* BaNb3S6 (P6_3/mcm): r²SCAN principal component of the electric field gradient at the barium site -15.6 ×10²¹ V/m², η of the EFG at Ba 0.00, magnitude of CQ(Ba) 88.8 MHz, highest nuclear quadrupole resonance frequency of barium 44.4 MHz, principal component of the electric field gradient at the sulfur site -2.43 ×10²¹ V/m², η of the EFG at S 0.25
* InSnSb2 (R-3m): r²SCAN+rVV10 principal component of the electric field gradient at the indium site -0.61 ×10²¹ V/m², η of the EFG at In 0.00, magnitude of CQ(In) 11.4 MHz, highest nuclear quadrupole resonance frequency of indium 1.91 MHz, principal component of the electric field gradient at the tin site 0.67 ×10²¹ V/m², η of the EFG at Sn 0.00
* La3Rh2Zn2Si4 (Immm): r²SCAN principal component of the electric field gradient at the rhodium site 13.8 ×10²¹ V/m², η of the EFG at Rh 0.32, principal component of the electric field gradient at the zinc site -3.69 ×10²¹ V/m², η of the EFG at Zn 0.09, magnitude of CQ(Zn) 10.9 MHz, highest nuclear quadrupole resonance frequency of zinc 3.26 MHz
* TbCo6Ge6 (P6/mmm): r²SCAN principal component of the electric field gradient at the cobalt site -1.94 ×10²¹ V/m², η of the EFG at Co 0.27, magnitude of CQ(Co) 19.7 MHz, highest nuclear quadrupole resonance frequency of cobalt 4.19 MHz
* K3FeO4 (Pnma): r²SCAN+U principal component of the electric field gradient at the iron site -10.7 ×10²¹ V/m², η of the EFG at Fe 0.60
* MnAu6Al2 (C2/m): r²SCAN principal component of the electric field gradient at the manganese site -1.61 ×10²¹ V/m², η of the EFG at Mn 0.96, magnitude of CQ(Mn) 12.8 MHz, highest nuclear quadrupole resonance frequency of manganese 3.42 MHz, principal component of the electric field gradient at the aluminum site 0.73 ×10²¹ V/m², η of the EFG at Al 0.81
* HoNiSi2 (Cmcm): r²SCAN principal component of the electric field gradient at the nickel site -0.42 ×10²¹ V/m², η of the EFG at Ni 0.65, magnitude of CQ(Ni) 1.64 MHz, highest nuclear quadrupole resonance frequency of nickel 0.877 MHz
* LaRh5As2 (Immm): r²SCAN principal component of the electric field gradient at the lanthanum site 4.98 ×10²¹ V/m², η of the EFG at La 0.38, magnitude of CQ(La) 24.8 MHz, highest nuclear quadrupole resonance frequency of lanthanum 5.24 MHz, principal component of the electric field gradient at the arsenic site 10.3 ×10²¹ V/m², η of the EFG at As 0.05
* BaCaInN (Cmcm): r²SCAN+rVV10 principal component of the electric field gradient at the nitrogen site -1.69 ×10²¹ V/m², η of the EFG at N 0.90, magnitude of CQ(N) 0.834 MHz, highest nuclear quadrupole resonance frequency of nitrogen 0.812 MHz
* Rb2PtI4Br2 (I4/mmm): r²SCAN+rVV10 principal component of the electric field gradient at the rubidium site -0.38 ×10²¹ V/m², η of the EFG at Rb 0.00, magnitude of CQ(Rb) 1.24 MHz, highest nuclear quadrupole resonance frequency of rubidium 0.618 MHz, principal component of the electric field gradient at the iodine site 80.7 ×10²¹ V/m², η of the EFG at I 0.00
* Fr3GaF6 (Fm-3m): r²SCAN principal component of the electric field gradient at the gallium site 0.00 ×10²¹ V/m², principal component of the electric field gradient at the fluorine site 7.48 ×10²¹ V/m², η of the EFG at F 0.00
* YPd4Au3 (Pmma): r²SCAN principal component of the electric field gradient at the yttrium site -1.21 ×10²¹ V/m², η of the EFG at Y 0.01